Simulation summary

## orthorhombic Ge2Se3 (Pnma, #62)
rev-vdW-DF2 results
theoretical electronic band gap: 0.00 eV
measured: Ge2Se3 (amorphous): optical gap = 1.8 eV

## rhombohedral Ca3In4O9 (R32, #155)
SevenNet-l3i5 (machine-learned potential) results
polycrystalline shear modulus in the Voigt-Reuss-Hill approximation: 38.51 GPa
isotropic Young's modulus in the Voigt–Reuss–Hill (VRH) scheme: 104.5 GPa
c11: 198.6 GPa
c12: 102.8 GPa
c13: 66.41 GPa
c33: 227.8 GPa